First-principles data

Crystal & Symmetry & Case & Theory & Remark & Result \\
\hline
Mo3 N4 W1 & P2/m & - & PBE & - & electronic DOS in a window of about ±0.2 eV centered on the Fermi energy 0.445 states/eV per atom; polycrystalline shear modulus in the Voigt-Reuss-Hill approximation 232.9 GPa; Hill-averaged Young's modulus 574.3 GPa \\
Al1 Ga1 N3 Y1 & Cm & +3% axial strain along [100] at fixed cross-section & mBJ & - & me* 0.81 m0 \\
AlN (aluminum nitride) & - & under biaxial strain of +1% in the (0001) plane & PET-MAD-S 1.6 (machine-learned potential) & - & ΔE vs. the undeformed cell 2.803 meV atom⁻¹; mean in-plane stress σ∥ (positive = tensile) 4.234 GPa \\
As1 S1 Se2 Tl3 & Cm & uniaxial strain ε = -0.8% along [001] & PBE & - & me* 0.53 m0 \\
TiS₂ (titanium disulfide) & - & two-dimensional crystal, in the unit cell of SnS₂ & HSE06 & - & ionization energy 6.9 eV \\
α-sodium disulfide & - & under biaxial strain of +1% in the (0001) plane & PBE & - & orientationally averaged effective hole mass (harmonic average) 1.085 m0; ΔE vs. the undeformed cell 0.577 meV atom⁻¹; mean in-plane stress σ∥ (positive = tensile) 0.644 GPa \\
Cu1 Ni2 & I4/mmm & under biaxial strain of +1% in the (001) plane & PBEsol & - & relative change in the (001) interplanar spacing -1.348 % \\
S4 Te1 Zn5 & I-4m2 & under biaxial strain of +1.5% in the (001) plane & PBEsol & - & orientationally averaged effective hole mass (harmonic average) 0.479 m0; ΔE vs. the undeformed cell 2.351 meV atom⁻¹; mean in-plane stress σ∥ (positive = tensile) 1.228 GPa \\
Al1 Ga2 In3 P6 & Cm & under biaxial strain of +0.75% in the (001) plane & LDA & - & cell volume per atom 22 Å³ per atom \\
Au1 Cu1 Ni4 Sn2 & R-3m & (10-10)-plane biaxial strain: -3.6%, cell clamped out of plane & PET-OMat-S (machine-learned potential) & - & ΔE vs. the undeformed cell 42.84 meV atom⁻¹; mean in-plane stress σ∥ (positive = tensile) -15.05 GPa \\
Al1 S6 Si2 & C222 & - & PBEsol & - & calculated density 1.861 g/cm³; avg. NN distance rNN 2.134 Å; a-axis length 6.337 Å; cell parameter along the b axis 10.64 Å; lattice constant c 7.291 Å; mean distance between the sulfur site and the 2 closest atoms 2.170 Å \\
Mo1 Se3 Te1 W1 & P3m1 & uniaxial strain ε = -0.75% along [1-100] & PBE+D3(BJ) & - & minimum optical phonon frequency ω_min at the Γ point (imaginary modes negative) 29.42 cm^-1 \\
Cu1 In1 & P4/mmm & - & PBE & - & calculated density 8.343 g/cm³; avg. NN distance rNN 2.871 Å; a-axis length 3.081 Å; lattice constant c 3.739 Å; mean distance between the indium site and the 12 closest atoms 2.941 Å \\
Al1 Cu1 Pt1 & F-43m & - & PET-OMat-S (machine-learned potential) & without LO-TO splitting & highest Γ-point phonon frequency 254 cm^-1 \\
Mg1 Se1 Sn1 Te1 & P3m1 & - & GLLB-SC & - & orientationally averaged effective hole mass (harmonic average) 0.184 m0 \\
Cr1 O4 W1 & P-42₁m & under biaxial strain of +1.5% in the (110) plane & PBEsol & - & relative change in the (110) interplanar spacing -0.517 % \\